First-principles data

Compound & Space group & Method & Largest shear thickness coupling k2 [%] & Largest clamped film e31f [C/m²] & Largest harvesting figure [GPa] \\
\hline
In$_{2}$MgGeN$_{4}$ & I$\bar{4}$2m & DFT-r2SCAN & 4.0 & 0.71 & 5.1 \\
GaMg$_{2}$CuS$_{4}$ & I$\bar{4}$2m & DFT-r2SCAN & 3.1 & 0.28 & 1.2 \\
CdAsP & I2$_{1}$2$_{1}$2$_{1}$ & DFT-r2SCAN & 1.4 & 0.45 & 1.4 \\
YLuO$_{3}$ & C2 & DFT-r2SCAN & 0.0 & 0.04 & 0.01 \\
ordered BaHf$_{0.5}$Ti$_{0.5}$N$_{2}$ & P4mm & DFT-r2SCAN & 3.9 & 1.09 & 6.1 \\
ZnAlAsSe & R3m & DFT-r2SCAN & 0.1 & 0.07 & 0.1 \\
Ca$_{2}$BiO$_{6}$As & Cmc2$_{1}$ & DFT-r2SCAN & 1.2 & 0.52 & 2.0 \\
GeSbP & Pm & r2SCAN+rVV10 and r2SCAN & 2.6 & 0.32 & 0.52 \\
10H-SiC & P3m1 & DFT-r2SCAN & 0.0 & 0.03 & 0 \\
ZrOSe & P2$_{1}$3 & DFT-r2SCAN & 1.1 & 0.39 & 0.89 \\
Ag3NSeO3 & R3c & DFT-r2SCAN & 6.7 & 0.38 & 1.4 \\
MgZrNi2Sb2 & I-42d & DFT-r2SCAN & 0.1 & 0.16 & 0.12 \\
Sr$_{2}$P$_{7}$I & P2$_{1}$3 & r2SCAN+rVV10 and r2SCAN & 2.8 & 0.25 & 0.6 \\
Sc$_{2}$MnSe$_{2}$S$_{2}$ & Cm & r2SCAN and PBEsol+U & 0.5 & 0.20 & 0.25 \\
ZnGeSe2 & P3m1 & r2SCAN+rVV10 and r2SCAN & 5.6 & 0.73 & 2.1 \\
SnMnLaCaO$_{6}$ & P1 & r2SCAN+U and HSE06 & 0.3 & 0.35 & 0.66 \\